{"formula": "gallium vacancy near the interface of Si₃N₄ with the two polar faces of Al₀.₂₅Ga₀.₇₅N", "case": "depth 0.7 Å into Al₀.₂₅Ga₀.₇₅N from interface 1 (metal-face Al₀.₂₅Ga₀.₇₅N(0001)/Si₃N₄ interface), bonded to 4 N", "xc": "TASK", "remark": "one site in one model; includes a wider rearrangement of the stack; the same calculation in HSE06 missed its lab check", "ε(+1/-1) − E_VBM, Al₀.₂₅Ga₀.₇₅N [eV]": 1.32}